* TiSnNbS6 (P3m1, trigonal), -2% uniaxial strain along [11-20]: PBE+D3(BJ) unit-cell edge length a 3.453 Å, length of lattice vector c 17.12 Å, crystal density 4.297 g/cm^3, average nearest-neighbor distance 2.474 Å, shortest Sn nearest-neighbour distance 2.516 Å, distance from tin to the furthest atom in its first coordination sphere 2.533 Å
* IrPtCu9Al (Imm2, orthorhombic): LDA unit-cell edge length a 3.663 Å, cell length b 7.215 Å, length of lattice vector c 10.75 Å, crystal density 11.53 g/cm^3, average nearest-neighbor distance 2.514 Å, shortest Pt nearest-neighbour distance 2.554 Å
* AuNiSe2 (Amm2, orthorhombic): GGA-PBEsol unit-cell edge length a 17.12 Å, cell length b 3.907 Å, length of lattice vector c 7.422 Å, crystal density 8.300 g/cm^3, average nearest-neighbor distance 2.387 Å, shortest Se nearest-neighbour distance 2.305 Å
* TaNbWC3 (I4mm): GGA-PBE unit-cell edge length a 3.146 Å, length of lattice vector c 13.33 Å, crystal density 12.43 g/cm^3, average nearest-neighbor distance 2.197 Å
* YScTa2O8 (P2, monoclinic), +1.6% biaxial strain in the (001) plane: GGA-PBEsol unit-cell edge length a 5.040 Å, cell length b 5.741 Å, length of lattice vector c 5.112 Å, crystal density 7.010 g/cm^3, average nearest-neighbor distance 1.970 Å, shortest Ta nearest-neighbour distance 1.897 Å
* NbW2 (Fmmm, orthorhombic), +1.6% biaxial strain in the (001) plane: GGA-PBE unit-cell edge length a 3.260 Å, cell length b 4.624 Å, length of lattice vector c 13.49 Å, crystal density 15.04 g/cm^3, average nearest-neighbor distance 2.748 Å, shortest Nb nearest-neighbour distance 2.807 Å
* CdPb3Te4 (Pm-3m, cubic): GGA-PBEsol unit-cell edge length a 6.340 Å, crystal density 8.110 g/cm^3, average nearest-neighbor distance 3.170 Å, shortest Cd nearest-neighbour distance 3.170 Å, distance from cadmium to the furthest atom in its first coordination sphere 3.170 Å
* Cd3ZnS4 (P-43m, cubic), at 3 GPa: LDA unit-cell edge length a 5.582 Å, crystal density 5.068 g/cm^3, average nearest-neighbor distance 2.352 Å, shortest S nearest-neighbour distance 2.284 Å, distance from sulfur to the furthest atom in its first coordination sphere 2.465 Å, volume strain εV -3.727 %
* Ta3VO10 (Pm, monoclinic), at 15 GPa: r²SCAN unit-cell edge length a 3.808 Å, cell length b 3.707 Å, length of lattice vector c 12.47 Å, crystal density 7.109 g/cm^3, average nearest-neighbor distance 1.832 Å, shortest V nearest-neighbour distance 1.604 Å
* CdZnS2 (P3m1, trigonal): GGA-PBEsol unit-cell edge length a 3.937 Å, length of lattice vector c 6.532 Å, crystal density 4.581 g/cm^3, average nearest-neighbor distance 2.373 Å, shortest interatomic distance involving Cd 2.485 Å
* WMoSSe3 (P3m1), -1.6% uniaxial strain along [11-20]: PBE+D3(BJ) unit-cell edge length a 3.241 Å, length of lattice vector c 25.27 Å, crystal density 8.008 g/cm^3, average nearest-neighbor distance 2.482 Å, shortest S nearest-neighbour distance 2.403 Å, distance from sulfur to the furthest atom in its first coordination sphere 2.423 Å
* θ-Al2Cu (I4/mcm, tetragonal): r²SCAN unit-cell edge length a 5.987 Å, length of lattice vector c 4.813 Å, crystal density 4.524 g/cm^3, average nearest-neighbor distance 2.504 Å; vs lab value: a = 6.064, c = 4.888 Å (C16 type), density = 4.35 g/cm³